a free-standing (111) film of 6 cation layers cut from monoclinic (P21/c) Hf0.5Zr0.5O2, Hf and Zr in alternate planes, bare, doped with 2 La for Hf and 1 O vacancy per 49 Å² cell, dopants in the middle layers by r2SCAN+rVV10 (remark: not checked against measurements; the k-mesh can miss a band edge) → ionization potential (IP) at the face with the higher vacuum level 7.16 eV, surface ionization potential on the side where the vacuum level lies lower 6.62 eV, electron affinity of the surface with the higher vacuum level 3.46 eV, lower-vacuum-level-side electron affinity 2.92 eV, computed E_gap (counting any surface states) 3.7 eV
isolated slab with 6 metal-atom layers built from bulk P21/c Hf0.5Zr0.5O2 in the (-111) orientation, Hf and Zr in alternate planes, bare, doped with 1 Ce for Hf per 44 Å² cell, dopants in the second cation layer by one-shot HSE06 on r2SCAN+rVV10 orbitals and geometries (remark: not checked against measurements; the k-mesh can miss a band edge) → E_vac − E_VBM at the surface closest to the dopants 7.53 eV, ionization energy at the surface far from the dopants 7.59 eV, E_vac − E_CBM at the surface near the dopants 2.95 eV, surface electron affinity on the side of the slab furthest from the dopant atoms 3.01 eV, computed E_gap (counting any surface states) 4.6 eV
vacuum-separated Hf0.5Zr0.5O2 (100) slab containing 8 cation planes and constructed from the tetragonal structure (space group P42/nmc), indexing cell: 3.6 × 3.6 × 5.2 Å, cation order: alternating Hf/Zr planes, HCl coverage: 1 per 37 Å² cell on each face by r2SCAN+rVV10 (remark: the same calculation in HSE06 missed its lab check; sensitive to the arrangement of H; the k-mesh can miss a band edge) → IP (bulk VBM, average of both sides) 8.16 eV
free-standing rutile (P42/mnm) GeO2(101) slab with 6 cation layers, 2×1 cell (46 Å²), 2 O on each side, each exchanged for 2 F by r2SCAN+rVV10 (remark: not checked against measurements; the k-mesh can miss a band edge) → two-surface average ionization energy (IE) 8.91 eV, χ (mean of both faces) 6.75 eV, computed E_gap (counting any surface states) 2.1 eV
vacuum-separated HfO2 (110) slab containing 8 cation planes and constructed from the tetragonal structure (space group P42/nmc), clean slab, indexed to a 3.6 × 3.6 × 5.2 Å bulk cell by one-shot HSE06 on r2SCAN+rVV10 orbitals and geometries (remark: not checked against measurements; it may have no barrier to the lower form; only metastable; the k-mesh can miss a band edge) → ionization potential (IP) at the face with the higher vacuum level 8.31 eV, surface ionization potential on the side where the vacuum level lies lower 8.23 eV, electron affinity of the surface with the higher vacuum level 2.96 eV, lower-vacuum-level-side electron affinity 2.89 eV
free-standing (010) slab of polar orthorhombic (Pca21) ZrO2 with 6 cation layers, c-polar, 2×1, unterminated surfaces, Si for Zr at 1 per 54 Å² cell, dopants sited in the second cation layer by one-shot HSE06 on r2SCAN+rVV10 orbitals and geometries (remark: not checked against measurements; the k-mesh can miss a band edge) → E_vac − E_VBM at the surface closest to the dopants 8.46 eV, ionization energy at the surface far from the dopants 8.77 eV, E_vac − E_CBM at the surface near the dopants 3.27 eV, surface electron affinity on the side of the slab furthest from the dopant atoms 3.58 eV, computed E_gap (counting any surface states) 5.2 eV
free-standing 4-cation-layer (0001) slab of hexagonal P-3m1 La2O3, Miller-indexed on a 3.9 × 3.9 × 6.1 Å cell, 2×2 surface supercell, 3 × (O → NH) on each face per 53 Å² cell by one-shot HSE06 on r2SCAN+rVV10 orbitals and geometries (remark: this method missed its lab check; sensitive to the arrangement of H; the k-mesh can miss a band edge) → IP (bulk VBM, average of both sides) 6.18 eV
a free-standing (112) film of 8 cation layers cut from tetragonal (P42/nmc) ZrO2, indexed on a 3.6 × 3.6 × 5.2 Å cell, bare by one-shot HSE06 on r2SCAN+rVV10 orbitals and geometries (remark: this method missed its lab check; it may have no barrier to the lower form; only metastable; the k-mesh can miss a band edge) → IP (bulk VBM, average of both sides) 7.81 eV